First-principles data

formula & system & method & remark & q(E$_{F}$ = E$_{VBM}$), In$_{0.5}$Ga$_{0.5}$As [e] & lowest-energy charge state with the Fermi level at the In$_{0.5}$Ga$_{0.5}$As CBM [e] \\
\hline
an In vacancy near the interface of pseudomorphic In0.5Ga0.5As on InP(001) & 2.2 Å into the In0.5Ga0.5As from interface 1, at a site bonded to 4 As & TASK & one site in one model; shallow levels aren't counted; a nearby site is lower; a lower state of another sort isn't counted; the defect moves or rebonds away from this site & 1 & -3 \\
As_Ga near the Al$_{2}$O$_{3}$/In$_{0.5}$Ga$_{0.5}$As(001) interface with As termination of the In$_{0.5}$Ga$_{0.5}$As & 2.3 Å into the In0.5Ga0.5As from interface 1, the upper As-terminated (001) face of In0.5Ga0.5As against Al2O3 & HISS & one site in one model; shallow levels aren't counted & 2 & 0.00 \\